Cl substituting for Rh at the Σ3 (111)[1-10] symmetric tilt grain boundary in RhAl with the CsCl structure, areal solute density 1/0.61 nm⁻² | PBEsol (remark: not checked against measurements) | segregation energy at the most stable site, relative to a substitutional site in bulk RhAl (negative = favorable segregation) -1.99 eV